Simulation summary

At the PBEsol level, cubic SbZn₃ (Pm3̄m, #221) (on the lattice of TiZn3) shows a bulk modulus B_0 of 189 GPa.
According to PBE+D3(BJ), trigonal Al₄TeSe₂S (P3m1, #156) has a bulk modulus B_0 of 30 GPa.
According to r²SCAN, CrB-type ThPt has a bulk modulus B_0 of 130 GPa.
At the PBEsol level, orthorhombic IrNi₃ (Pmm2, #25) shows a bulk modulus B_0 of 255 GPa.